Calculated properties

Within r2SCAN + T-matrix and Boltzmann transport, Ta_Al in α-Al2O3 (space group R-3c, #167) (direction-averaged, q = +2, n_def = 1e20 cm⁻³, carrier-phonon scattering not included) (remark: this method missed its lab check on dopants that give free carriers; may not be converged in the phonon mesh) is found to have a κ_lat at 300 K with the defects modeled as pure mass disorder of 28.0 W/m·K. Within HSE06 (partly with r2SCAN force constants) + T-matrix and Boltzmann transport, H_C in zinc-blende SiC (q = 0, 1 unpaired e⁻, off-site H) (remark: the same calculation in r2SCAN missed its lab check; leaves out scattering by the defect's spin or reorientation; may not be converged in the phonon mesh; from a small supercell, whose images affect the defect strongly) is found to have a κ_ph (T = 300 K, n_def = 1 × 10¹⁷ cm⁻³) of 538 W/m·K, a lattice thermal conductivity at 300 K for a defect concentration of 1 × 10¹⁸ cm⁻³ of 511 W/m·K, a lattice thermal conductivity (LTC) with 1 × 10^19 defects/cm^3 at T = 300 K of 383 W/m·K and a lattice contribution to the thermal conductivity at 300 K with 1 × 10²⁰ defects per cm³ of 184 W/m·K. As_N in wurtzite GaN (q = +1, spin 1/2, defects at 1×10²⁶ m⁻³, phonon-electron scattering omitted, mean over crystal directions) was studied in HSE06 (partly with r2SCAN force constants) + T-matrix and Boltzmann transport (remark: the same calculation in r2SCAN missed its lab check on dopants that give free carriers; leaves out scattering by the defect's spin or reorientation; rough, as its electronic state depends on the k-points), where its κ_lat at 300 K with the defects modeled as pure mass disorder equals 172 W/m·K. Ga_In in bixbyite In2O3 (1 × 10²⁰ cm⁻³ defects in the +2 charge state on S6 indium sites, excluding phonon scattering by free carriers) was studied in HSE06 (partly with r2SCAN force constants) + T-matrix and Boltzmann transport (remark: the same calculation in r2SCAN missed its lab check on dopants that give free carriers; rough, as an atom is too loosely held to be harmonic), where its κ_lat at 300 K with the defects modeled as pure mass disorder equals 12.6 W/m·K. C_Hf in monoclinic HfO2 (neutral, C relaxed off the site, like an interstitial beside a vacancy, 1e20 defects/cm³, axes a < b < c) was studied in PBEsol (partly with r2SCAN force constants) + T-matrix and Boltzmann transport (remark: the same calculation in r2SCAN missed its lab check; the host's anharmonic force constants fit less well than usual), where its lattice thermal conductivity κ_lat in the [100] direction at 300 K equals 9.46 W/m·K, its b-axis lattice thermal conductivity κ_lat at 300 K equals 10.5 W/m·K and its κ_ph (⊥ ab, T = 300 K) equals 8.33 W/m·K. H_O in α-Ga2O3 (space group R-3c, #167) (direction-averaged, q = +1, n_def = 1e20 cm⁻³, carrier-phonon scattering not included) was studied in PBEsol (partly with r2SCAN force constants) + T-matrix and Boltzmann transport (remark: the same calculation in r2SCAN missed its lab check on dopants that give free carriers; the defect's scattering is probably a little low), where its lattice thermal conductivity at 300 K with a boundary scattering length of 20 nm equals 5.44 W/m·K, its lattice thermal conductivity at 300 K with a boundary scattering length of 100 nm equals 8.25 W/m·K and its lattice thermal conductivity at 300 K with a boundary scattering length of 1000 nm equals 12.0 W/m·K. Within r2SCAN + T-matrix and Boltzmann transport, Cr_Ga in zinc-blende GaAs (space group F-43m, #216) (charge state -1, 4 unpaired electrons, free-carrier scattering neglected) (remark: this method missed its lab check on dopants that give free carriers; the defect's scattering is probably a little low; leaves out scattering by the defect's spin or reorientation; rough, as its electronic state depends on the k-points; sensitive to a small gap between the defect's levels) is found to have a κ_ph (T = 300 K, n_def = 1 × 10¹⁷ cm⁻³) of 42.1 W/m·K, a lattice thermal conductivity at 300 K for a defect concentration of 1 × 10¹⁸ cm⁻³ of 39.3 W/m·K, a lattice thermal conductivity (LTC) with 1 × 10^19 defects/cm^3 at T = 300 K of 30.1 W/m·K, a lattice contribution to the thermal conductivity at 300 K with 1 × 10²⁰ defects per cm³ of 16.0 W/m·K and a 300 K lattice thermal conductivity at a defect density of 1E21 cm-3 of 5.31 W/m·K. Within HSE06 (partly with r2SCAN force constants) + T-matrix and Boltzmann transport, F_C in cubic C (space group Fd-3m, #227) (q = +2, S = 1/2, n_def = 1 × 10²⁰ cm⁻³, no scattering by free electrons or holes) (remark: the same calculation in r2SCAN missed its lab check on dopants that give free carriers; leaves out scattering by the defect's spin or reorientation; from a small supercell, whose images affect the defect strongly) is found to have a κ_lat at 300 K with the defects modeled as pure mass disorder of 1830 W/m·K and a κ_lat at 300 K with the defect modeled as a pure force-constant perturbation of 676 W/m·K. Within PBEsol (partly with r2SCAN force constants) + T-matrix and Boltzmann transport, Hf_Sn in rutile SnO2 (space group P42/mnm, #136) (electrically neutral, 1x10^20 defects/cc) (remark: the same calculation in r2SCAN missed its lab check) is found to have an in-plane (⊥ c) lattice thermal conductivity at 300 K of 27.6 W/m·K and a lattice contribution to the thermal conductivity in the c direction at 300 K of 40.0 W/m·K. Substitutional vanadium on the Ge site in zinc-blende Ge0.5Si0.5 (modeled as ordered, net defect charge -1 e, N↑ − N↓ = 2, scattering by free carriers omitted) was studied in r2SCAN + T-matrix and Boltzmann transport (remark: this method missed its lab check on dopants that give free carriers; leaves out scattering by the defect's spin or reorientation; the real, disordered material conducts heat much less well), where its κ_ph (T = 300 K, n_def = 1 × 10¹⁷ cm⁻³) equals 127 W/m·K, its lattice thermal conductivity at 300 K for a defect concentration of 1 × 10¹⁸ cm⁻³ equals 125 W/m·K, its lattice thermal conductivity (LTC) with 1 × 10^19 defects/cm^3 at T = 300 K equals 105 W/m·K, its lattice contribution to the thermal conductivity at 300 K with 1 × 10²⁰ defects per cm³ equals 54.4 W/m·K and its 300 K lattice thermal conductivity at a defect density of 1E21 cm-3 equals 19.4 W/m·K. Within HSE06 (partly with r2SCAN force constants) + T-matrix and Boltzmann transport, interstitial N in cubic BAs (space group F-43m) (charge -1, no free-carrier scattering, 1e20 defects/cm³) (remark: the same calculation in r2SCAN missed its lab check on dopants that give free carriers; from a small supercell, whose images affect the defect strongly; rough, as an atom is too loosely held to be harmonic; rough, as it relaxed to another structure than r2SCAN's; that move may be an artifact of one k-point; rough, as its distortion may be an artifact of one k-point) is found to have a lattice thermal conductivity κ_L at 300 K with the defect modeled as a massless force-constant perturbation of 220 W/m·K. W_In in zinc-blende InP (q = +1, S = 2/2, without phonon–carrier scattering, n_def = 1×10²⁰ cm⁻³) was studied in r2SCAN + T-matrix and Boltzmann transport (remark: this method missed its lab check on dopants that give free carriers; the defect's scattering is probably a little low; leaves out scattering by the defect's spin or reorientation), where its κ_lat at 300 K with the defect modeled as a pure force-constant perturbation equals 37.0 W/m·K.